Formula; Symmetry; System; Functional; Remark; Result; expt.
Ti₃NbB₄ (001); Amm2; -; BEEF-vdW, on RPBE's structures; -; adsorption energy of H by BEEF-vdW -0.67 eV; -
TaCo₈; P3̄1m; -; DFT-r2SCAN; -; calculated band gap 0.00 eV; -
Ga2Cr7Te16; R-3m; -; r2SCAN+rVV10; -; formation energy -0.32 eV per atom; -
InGaF₄; Pnma; -; r2SCANh; -; formation energy -2.60 eV per atom; -
Mg₄SbTe₂Br; I4̄2m; -; derived from HSE06, and from the study of doping limits (r2SCAN+rVV10, against HSE06's band edges); -; span between the two doping limits 0.36 eV; -
AgGaV₂O₇; P2₁/c; -; DFT-HSE06; -; "calculated least direct gap 4.28 eV; density 4.15 g/cm³; energy above competing phases 35 meV/atom"; -
MnTi₃O₆; P1; -; r2SCAN+U; -; formation energy -2.98 eV per atom; -
rock-salt AlN; -; -; DFT-HSE06; -; calculated band gap 6.08 eV; AlN (P63mc): band gap 6.1 eV (direct)
TlGdW₂O₈; I4̄; -; DFT-r2SCAN; the magnetic order is undecided; magnetic moment 0.58 μB per atom; -
Ca₃BeV₁₂O₃₂; P1; -; r2SCAN+U; the magnetic order is undecided; magnetic moment 0.08 μB per atom; -
Lu₃Pd₄ (415̄0); R3̄; -; r2SCAN+rVV10; -; work function 3.65 eV; -
Li₂FeAlO₄; P2/m; -; r2SCAN+U; -; magnetic moment 0.00 μB per atom; -
CoGa₂N₃; P4̄m2; neutral vacancy on the N sublattice (V_{N}); DFT-r2SCAN; -; change of the net moment by a vacancy 0.00 μB; -
Sr6Ga2O8(NH2)F; C2; -; DFT-r2SCAN; -; bulk modulus 80 GPa; -
Cd(SH)Br; P63mc; (11-23) surface; r2SCAN+rVV10; -; surface energy 0.34 J/m²; -
Rb₂Ti₆O₁₃; C2/m; -; DFT-r2SCAN; -; electronic permittivity by r2SCAN 4.83; -
MgAuTe₂; P3̄m1; -; r2SCAN+rVV10; -; formation energy -0.32 eV per atom; -
Y₃RhC₄ (112); Immm; -; r2SCAN+rVV10; -; work function 3.01 eV; -
K₂CdTe₂; Ibam; neutral vacancy on the Cd sublattice (V_{Cd}), Cd-rich; r2SCAN+rVV10; -; formation energy 2.44 eV; -
Pt₄Ge₈P; Pm3̄m; -; DFT-r2SCAN; -; formation energy 0.00 eV per atom; -
SiC; P6₃; -; DFT-r2SCAN; -; formation energy -0.26 eV per atom; SiC (phase not stated): formation enthalpy -15 kcal/mol (298 K)
Rh₂FeGa (100); I4/mmm; -; DFT-r2SCAN; -; adsorption energy of O by r2SCAN 0.39 eV; -
chalcopyrite LiInTe₂; I4̄2d; -; r2SCAN+rVV10; -; calculated least direct gap 1.93 eV; band gap 1.5 eV (tetragonal, direct)
wurtzite-derived BeCN₂; -; -; DFT-r2SCAN; -; magnetic moment 0.00 μB per atom; -